DFT results

Compound; Space group; Method; Remark; net magnetic moment μ [μB/atom]; lab value
Pt3In8; Cmmm; PBE; -; 0.00; -
PbKF3; R3c, rhombohedral; r2SCAN; -; 0.00; -
ReSi2; I4/mmm; r2SCAN; -; 0.00; -
TaGaMg2O6; R3, rhombohedral; r2SCAN+rVV10; -; 0.00; -
Be4ZrHf2H; Imm2, orthorhombic; r2SCAN; -; 0.00; -
TiRh3Te6; C2/m, monoclinic; r2SCAN+rVV10; the magnetic order is undecided; 0.14; -
Ni4GeP; Pmc21; r2SCAN; -; 0.00; -
PuNi3-type Co3Gd; -; r2SCAN; -; 0.79; saturation moment per atom 0.55 μB
HfRuGe; P-62m; r2SCAN; -; 0.00; -
ThGeI6; P-31c, trigonal; r2SCAN+rVV10; -; 0.00; -
NbBrCl; F-43m; r2SCAN; -; 0.00; -
Y3Te4F; C2/m, monoclinic; r2SCAN+rVV10; -; 0.00; -